| formula | space group | case | theory | result | measured |
|---|---|---|---|---|---|
| Ag₂HgGeO₄ | C2, no. 5 | - | DFT (PBEsol) | density of states N(E) averaged over approximately EF ± 0.4 eV 0.231 states/eV per atom; energy relative to the ordered Fmm2 structure -23.75 meV per atom | - |
| Pt₅Au | P4/mmm, no. 123 | - | vdW-DF-cx | formation energy per atom 0.0 eV/atom | - |
| WTiPt₂ | Cmmm, no. 65 | - | r2SCAN meta-GGA | B0 270 GPa | - |
| Cu₂PbSeTe₂ | Cmc2₁, no. 36 | - | r2SCAN meta-GGA | cell volume per atom 28 A^3/atom | - |
| Be3N2 | P63/mmc | - | HSE06+BSE | RI at 589 nm (incl. excitons) 2.215 | - |
| R-niobium pentoxide | - | -0.75% equibiaxial strain in (100) | r2SCAN meta-GGA | electron band mass 0.63 m_0 | Nb2O5 (α): electron mass = 4 m_e (oxygen-deficient, n-type, Seebeck effect) |
| Pd3Au8 | C2/m | - | r2SCAN meta-GGA | theoretical bandgap 0.0 eV | - |
| NaLiGeTeO₆ | R3, no. 146 | -2% equibiaxial strain in (0001) | DFT (PBEsol) | cell volume per atom 11 A^3/atom | - |